{"compound": "BaYAu₂ intermetallic", "space_group": "No. 123", "method": "r²SCAN", "formation energy per atom [eV atom⁻¹]": -0.81}
{"compound": "Ba6SbS2Cl3", "space_group": "C2/m", "method": "HSE", "theoretical electronic band gap [eV]": 0.00}
{"compound": "trigonal erbium trihydride", "method": "r²SCAN", "Im ε_inter at ħω = 3 eV": 7.6, "Im ε_inter at ħω = 5 eV": 6.5}
{"compound": "vanadium sesquisulfide", "space_group": "No. 2", "method": "r²SCAN", "d ln M/d ln V": 0.85, "bulk modulus of elasticity [GPa]": 72.4}
{"compound": "LaRh₂IrGa₄ intermetallic", "space_group": "No. 166", "method": "r²SCAN", "mean atoms-in-molecules (AIM) basin volume for La [Å3]": 23.6, "mean atoms-in-molecules (AIM) basin volume for Rh [Å3]": 19.7, "mean atoms-in-molecules (AIM) basin volume for Ir [Å3]": 18.2, "mean atoms-in-molecules (AIM) basin volume for Ga [Å3]": 14.5}
{"compound": "Co₂O₃F", "space_group": "No. 64", "method": "r2SCAN+U shifted to the HSE06 gap", "refractive index na at 589 nm": 4.06, "b-axis refractive index at 589 nm": 4.06, "n (E ∥ c, λ = 589 nm)": 3.94}
{"compound": "calcium molybdate", "space_group": "No. 12", "method": "r²SCAN", "mean net atomic charge of Ca from Bader analysis [e]": 1.66, "mean net atomic charge of Mo from Bader analysis [e]": 2.73, "mean net atomic charge of O from Bader analysis [e]": -1.10}
{"compound": "potassium vanadium oxide K₂V₈O₂₁", "space_group": "No. 12", "method": "r²SCAN", "mean net atomic charge of K from Bader analysis [e]": 0.90, "mean net atomic charge of V from Bader analysis [e]": 2.31, "mean net atomic charge of O from Bader analysis [e]": -0.97}
{"compound": "Ni₇UO₂(BO₄)₂(BO₃)₂", "space_group": "No. 58", "method": "r2SCAN+U", "largest sphere-integrated spin magnetic moment [μ_B]": 1.69, "mean spin splitting ⟨ΔEs⟩ of the filled bands (topmost 1 eV) [eV]": 0.002, "mean spin splitting ⟨ΔEs⟩ of the empty bands (lowest 1 eV) [eV]": 0.00, "stabilization energy of the best altermagnetic state over the best competing magnetic state [meV per magnetic atom]": -0.6}
{"compound": "K₂CaZr(C₂O₄)₄·8H₂O", "space_group": "No. 82", "method": "r2SCAN+rVV10", "mean atoms-in-molecules (AIM) basin volume for K [Å3]": 19.6, "mean atoms-in-molecules (AIM) basin volume for Ca [Å3]": 11.4, "mean atoms-in-molecules (AIM) basin volume for Zr [Å3]": 9.8, "mean atoms-in-molecules (AIM) basin volume for H [Å3]": 2.1, "mean atoms-in-molecules (AIM) basin volume for C [Å3]": 5.4, "mean atoms-in-molecules (AIM) basin volume for O [Å3]": 17.3}
{"compound": "PuBr3-type neodymium(III) bromide", "method": "r2SCAN+rVV10", "hole density-of-states effective mass [m_e]": 1.5, "Nv at room temperature [cm^-3]": 4.8e+19, "energy offset between the first and second valence bands [eV]": 0.22}
{"compound": "CaRh₆GeAs₃", "space_group": "No. 187", "method": "r²SCAN", "shortest Rh–As distance [Å]": 2.43, "shortest Rh–Ge distance [Å]": 2.51, "shortest Ca–As distance [Å]": 3.02}
{"compound": "Al₂TeO₆", "space_group": "No. 58", "method": "r²SCAN", "theoretical minimum vertical band gap in the presence of SOC [eV]": 3.85}
{"compound": "palladium aluminum silicide Pd₅AlSi", "space_group": "No. 123", "method": "r²SCAN", "real permittivity ε′ at 633 nm": -1.9, "imaginary permittivity ε″ at 633 nm": 29}
{"compound": "protactinium zirconium molybdenum oxide PaZrMoO₆", "space_group": "No. 163", "method": "r2SCAN+U", "conduction-band effective mass [m_e]": 13.00}
{"compound": "Nb12MoIn3", "space_group": "Pmmm", "method": "r²SCAN", "ħω_p [eV]": 2.83, "vF,rms [×10⁵ m/s]": 2.41, "interconnect figure of merit ρλ [×10⁻¹⁶ Ω m²]": 16.1, "minimum plasma frequency [eV]": 2.68, "maximum plasma frequency [eV]": 2.94, "ρλ product along the best axis [×10⁻¹⁶ Ω m²]": 14.7}